{"compound": "HfTaSe₃Te", "space_group": "Pm, #6", "system": "Y_Hf center (next to 6 Se), x_Y = 25%", "method": "optB88-vdW", "remark": "doubtful", "average DOS within approximately ±0.4 eV of the Fermi level [states/eV per atom]": 0.368}